19H-SiC (P3m1), +0.75% biaxial strain in the (11-20) plane; r²SCAN; computed minimum vertical band gap 3.495 eV [expt.: unstrained SiC (3C, F-43m): smallest direct gap 6.0 eV (298 K)]
HfSi₃O₈ (P3m1, trigonal); RPBE; computed minimum vertical band gap 4.884 eV